First-principles data

- Ca3CuNi4O15Sr3 [#1], element: Ni: PBEsol+U+V average linear-response Hubbard U 9.51 eV, linear-response inter-site V averaged over the ligands 1.22 eV, d character of the VBM (PBEsol+U+V) 5 %
- MnNiO2 [#166], element: Mn: PBEsol+U+V average linear-response Hubbard U 6.07 eV, linear-response inter-site V averaged over the ligands 0.59 eV, d character of the VBM (PBEsol+U+V) 28 %
- O8V3Zn [#45], element: V: PBEsol+U+V average linear-response Hubbard U 6.68 eV, linear-response inter-site V averaged over the ligands 1.43 eV, d character of the VBM (PBEsol+U+V) 10 %
- NiO6WY [#33], element: Ni: PBEsol+U+V average linear-response Hubbard U 10.11 eV, linear-response inter-site V averaged over the ligands 1.48 eV, d character of the VBM (PBEsol+U+V) 6 %
- Al2CoO4 [#227], element: Co: PBEsol+U+V average linear-response Hubbard U 7.59 eV, linear-response inter-site V averaged over the ligands 1.22 eV, d character of the VBM (PBEsol+U+V) 15 %